Computed values

An In atom (bonded to 5 O; to 4 O without the defect; 2.58 Å from the defect) at interstitial H (charge -1; as a hydroxyl; nearest metals Ga at 2.3 Å, Ga at 2.5 Å, In at 2.6 Å, Ga at 2.6 Å and In at 2.9 Å) in amorphous indium-gallium oxide (1:1 In:Ga) was studied in r²SCAN (remark: such values missed their lab check, which had only other elements; a learned potential made the glass; metals trap two of the electrons, and in HSE06 such forms are almost never as stable as charge +1; includes a lasting rearrangement of the glass), where its quadrupole coupling C_Q of ¹¹⁵In equals 233 MHz and its field-gradient asymmetry η equals 0.30.

interstitial oxygen near the interface between amorphous Al2O3 and the underlying amorphous InGaZnO4 (4.1 Å into the amorphous InGaZnO4 from interface 2, bonded to 1 Ga + 1 O + 1 Zn at charge 0, bonded to 1 Al + 2 In + 1 Zn at charge -2) was studied in TASK (remark: one site in one model; includes a wider rearrangement of the stack; not converged with the cell's size; its depth differs with its charge; the same calculation in HSE06 missed its lab check), where its transition level above valence band of amorphous InGaZnO4 (0/-2) equals 0.41 eV.

Within rev-vdW-DF2, the reaction Rh(Me-amd)(CO)2* → Rh(CH3NC(CH3)NCH2)(CO)2* + H* on Rh(111) precovered with 10.2 H per nm² (1.57 nm² cell, Me-amd: N,N'-dimethylacetamidinate) (remark: this method missed its lab check on clean surfaces' barriers) is found to have an energy of the transition state relative to the gas-phase reactant of -2.50 eV and an energy of the transition state less that on the clean surface, both relative to the gas of 0.36 eV.

Within r²SCAN, off-center Cl on Al's site in Al6Re (space group Cmcm) (the 8f Al site) (remark: not checked against measurements; a lower pair with a displaced host atom isn't counted; only metastable, as the same atoms are lower as a pair) is found to have a formation energy relative to that of Cl's most stable site (extreme Al-rich limit, where a native defect costs no energy) of 1.31 eV, a formation energy relative to that of Cl's most stable site (extreme Re-rich limit, where a native defect costs no energy) of 0.20 eV and a formation energy relative to that of Cl's most stable site (chemical potentials midway between their two extremes) of 0.43 eV.

the reaction H2* + Cl* → HCl* + H* on Si-terminated CoSi2(111) precovered with 9.9 Cl per nm² (A = 1.12 nm²) was studied in rev-vdW-DF2 (remark: this method missed its lab check on clean surfaces' barriers; the surface itself rearranges; the layer rearranges into a lower form than its reference; the layer has a lower arrangement that the search missed; the barrier may be too high, as the path starts above the reactants' lowest state; may include a further rebuilding of the surface), where its activation barrier from the separately adsorbed reactants equals 2.26 eV and its reverse activation barrier from the separately adsorbed products equals 2.37 eV.

Within PBE0-D3(BJ)/SMD//B3LYP-D4, aqueous-phase scission of the silicon–germanium bond in SiH2(GeH3)-GeH3 (a molecular model for SiGe) by HF (1 M etchant, no further explicit water, direct path not via an adduct) (remark: this method missed its lab check; ωB97M-V's barriers for Ge and SiGe are far above those from measured etch rates) is found to have a Gibbs energy barrier at 25 °C (largest rise from the reactants or any minimum reached first) of 186.6 kJ/mol and a log10 of the Eyring rate per bond in s⁻¹ (25 °C, 1 mol/L of etchant) of -19.9.

The open [1-100] step on the (0001) surface of Ti (space group P63/mmc, hexagonal) (non-reconstructed (1 1 -2 11) vicinal with single-height steps separating terraces of width 8.0 Å, per-step average over the alternating pair) was studied in GGA-PBEsol, where its lowering of the step energy by relaxation (per period) equals 105 meV, its number of missing neighbours per period (within 3.41 Å, beyond the terraces') equals 4, its step period equals 5.02 Å and its step height equals 2.30 Å.

Within r2SCAN+rVV10, the band of the O-H stretch of weakly hydrogen-bonded OH bonded to Ge (one mode per cell) at the reacting site after the step O-H* + HfCl4 → O-HfCl3* + HCl on Ge(100)-2×1 saturated with one OH and one H per dimer (OH groups aligned on one side of the row) (simulation cell of 1.3 nm²) (remark: the product may have lower forms) is found to have a harmonic wavenumber of 3702 cm-1 and a harmonic wavenumber with D in place of H of 2695 cm-1.

Within r2SCAN+rVV10, the etch step (*O)SiF3 + HF(g) + NH3(g) → *OH + NH3(g) + SiF4(g) (HF breaking the last Si-O back bond, with NH3 as the proton's relay; once the site has reacted with 1 HF) on hydroxylated low-quartz SiO2(0001) with 9.7 geminal Si-OH per nm² (cell area 1.44 nm²) (remark: not checked against measurements; a proton is already shared or passed in the adsorbed state) is found to have a co-adsorption energy of both molecules before reaction (negative if bound) of -1.46 eV.

aqueous-phase scission of the indium–nitrogen bond in InCl2(H2O)-NHIn(OH)2(H2O) (a molecular model for InN) by HF (3 extra explicit H2O, [etchant] = 1 M, incoming ligand coordinates to the metal first) was studied in ωB97M-V/C-PCM//B3LYP-D4 (remark: this method missed its lab check; the metal has fewer neighbors than in many solids, so may react far more easily than its film; the metal may hold too few waters; ωB97M-V's barriers on metals are below measured ones; forms with a further bridge, which can be much lower, were left out), where its Gibbs energy barrier at 25 °C (largest rise from the reactants or any minimum reached first) equals 52.8 kJ/mol and its log10 of the Eyring rate per bond in s⁻¹ (25 °C, 1 mol/L of etchant) equals 3.5.

the reactant complex (RC) for the ligand-exchange reaction Nb(CH3O)5 + Zn(C2H5)2 → Nb(C2H5)(CH3O)4 + Zn(C2H5)(CH3O) in the gas phase (calculated as a singlet) was studied in ωB97X-D3(BJ), where its Nb-O distance (bond that the reaction breaks) equals 1.98 Å, its Nb-O Mayer bond order (bond that the reaction breaks) equals 0.70, its Zn-C distance (bond that the reaction breaks) equals 2.03 Å, its Zn-C Mayer bond order (bond that the reaction breaks) equals 0.78, its Nb-C distance (bond that the reaction forms) equals 2.87 Å and its Nb-C Mayer bond order (bond that the reaction forms) equals 0.23.

Within rev-vdW-DF2 on r2SCAN+rVV10 geometries, the reaction Si-N + H2 → Si-H + H-N of one molecule with one Si-N bond in Si46N32C26H28 model of a-SiCN:H at 21 at% H (representative scissile bond of 1.79 Å, attacked Si center 4-fold coordinated by N, departing N 3-fold by Si, angled 115° and 124° from that bond) (remark: not checked against measurements; the glass is a bond-switching model; this glass's gap and easiest reactions may be those of defects) is found to have an energy of the molecule beside the bond before it reacts (relative to the free gas and the empty glass) of 0.48 eV.

The band of the rock of CH3 bonded to Sn (the higher in wavenumber of 2 such; 3 modes per cell) at the reacting site before the step O-SnMe3* + H2O → O-SnMe2(OH)* + CH4 (earlier: SnMe4 binds at O-H and loses Me as CH4) on amorphous InGaZnO4 surface carrying 6.9 × 10¹⁴ OH/cm² (simulation cell of 1.2 nm²) was studied in GGA-PBEsol (remark: not checked against measurements; one small patch, and a learned potential made the glass; rough, from few k-points), where its infrared intensity (per cell, summed over both in-plane directions) equals 200 km/mol.

a free-standing (001) film of 6 cation layers cut from polar orthorhombic (Pca21) Hf0.5Zr0.5O2 (polar axis c, Hf and Zr in alternate planes, with 1 × (3 O replaced by 2 N) on each face per 26 Å² cell, faces named by its polarization as cut) was studied in r2SCAN+rVV10 (remark: not checked against measurements; the film left that phase as it relaxed, and what it became depends on the search), where its mean bond length of O bound to 3 cations (at the polarization's negative face) equals 2.12 Å and its mean Bader charge of O bound to 3 cations (at the polarization's negative face) equals -1.33 e.

Within PBEsol ΔSCF on r2SCAN geometries, a Bi_Si-In_Si pair in diamond cubic Si (space group Fd-3m, cubic) (charge 0, atom: Si with 3 Si at 2.33 Å and 1 In at 2.49 Å, 2.5 Å from the defect) (remark: such values missed their lab check; one k-point can split like atoms by about 0.3 eV; the frozen core may make Si's shifts 10 to 20% too large) is found to have a core-level Si 2p binding-energy shift (relative to the perfect crystal) of -0.43 eV.

Within r²SCAN, a C_O-Ca_Al pair in sapphire (Al2O3) (charge state +1) (remark: such values missed their lab check) is found to have an initial-state O 1s binding-energy shift from the perfect crystal (one atom 2.9 Å from the defect's centre, the lower in value of 2 sorts there) of 0.77 eV, an initial-state O 1s binding-energy shift from the perfect crystal (one atom 2.9 Å from the defect's centre, the higher in value of 2 sorts there) of 0.95 eV, an initial-state O 1s binding-energy shift from the perfect crystal (one atom 3.0 Å from the defect's centre) of 1.03 eV, an initial-state O 1s binding-energy shift from the perfect crystal (one atom 3.2 Å from the defect's centre) of -0.53 eV, an initial-state O 1s binding-energy shift from the perfect crystal (one atom 3.6 Å from the defect's centre) of -0.56 eV and an initial-state O 1s binding-energy shift from the perfect crystal (one atom 3.8 Å from the defect's centre) of 0.79 eV.

Within transition-state theory with Eckart tunneling on ωB97M-V//ωB97X-D3(BJ), the gas-phase abstraction Pt(CH3)2(CO)2 + NH2 → Pt(CH2)(CH3)(CO)2 + NH3 (remark: not checked against measurements) is found to have a log10 of the reaction probability per collision (100 °C, high-pressure limit) of -7.3, a log10 of the reaction probability per collision (200 °C, high-pressure limit) of -6.8, a log10 of the reaction probability per collision (300 °C, high-pressure limit) of -6.4 and a log10 of the reaction probability per collision (400 °C, high-pressure limit) of -6.0.

Within RPBE//r2SCAN+rVV10, the reaction Hf* + 4 F* + 4 SiBr4(g) → Hf vacancy + HfBr4(g) + 4 SiFBr3(g) at a top Hf atom (originally bonded to 6 F) on amorphous form of HfOF2 (cell area 1.39 nm²) (remark: r2SCAN+rVV10 missed its lab check on which materials etch; one site of one small amorphous model) is found to have an overall reaction energy per atom removed of -0.13 eV.

interstitial O in amorphous In-Ga-Zn oxide (In:Ga:Zn = 1:4:1) (at a site where it rests at charge 0 as a peroxide ion, with O bonded to Ga at 1.92 Å, Ga at 1.95 Å, and O bonded to Ga at 2.03 Å, Zn at 2.06 Å, Fermi level at the conduction band minimum, against ½O2) was studied in HSE06 (relaxed in HSE06) (remark: a learned potential made the glass; not checked against measurements, and a related check on crystals missed; one site in one model; includes a lasting rearrangement of the glass), where its formation energy (charge -1) equals -0.06 eV and its formation energy (charge -2) equals -1.70 eV.

Rh at the Σ17 (530)[001] symmetrical tilt grain boundary in body-centred cubic Mo (solute swapped for a Mo atom 3.0 Å from the plane of the boundary, one per 0.87 nm² of boundary area) was studied in r²SCAN (remark: this method missed its lab check), where its segregation energy from a substitutional site in bulk Mo (negative if bound) equals -0.60 eV.

Within PBE0-D3(BJ)//ωB97X-D3(BJ), the gas-phase dissociative electron attachment e⁻ + Ti(OMe)4(OMe2) → Ti(OMe)4⁻ + Me2O (remark: not checked against measurements) is found to have a thermochemical threshold energy at 0 K of -0.03 eV.

Within HSE, a C_O-La_Hf pair in HfO2 (space group Pca21, orthorhombic) (most favourable atomic arrangement for each defect charge) (remark: not checked against measurements) is found to have a relaxation volume (charge 0) of 17.1 Å³.

A Hf atom (bonded to 6 O at 2.01 to 2.21 Å; bonded to the added O; 1.4 Å into the amorphous HfO2 from the interface) at interstitial O (charge +2; 1.8 Å into the amorphous HfO2 from the interface) in a stack of amorphous SiO2 capped with amorphous HfO2 was studied in r2SCAN ΔSCF on HSE06 geometries (remark: atoms' shifts narrowly missed their lab check; one small model of the interface; includes a wider rearrangement of the stack; atoms move off their sites; the frozen core made Hf's shifts 21% too large in test molecules), where its core-level Hf 4f binding-energy shift (relative to the same atom without the defect) equals 0.79 eV.

Within r2SCAN+rVV10, a shorted metal-ferroelectric-metal structure of Pca2_1 Hf0.5Zr0.5O2(111) with Ru(0001) as top and bottom electrodes (6-cation-plane ordered-alloy film, hcp Ru electrodes strained to the film's in-plane lattice, abrupt monodomain model, P referenced to cubic fluorite, top electrode's interfacial plane replaced by Mo, polarization directed away from the top interface) (remark: not checked against measurements) is found to have an out-of-plane electric field in the film (negative if it opposes the polarization) of 5.9 MV/cm.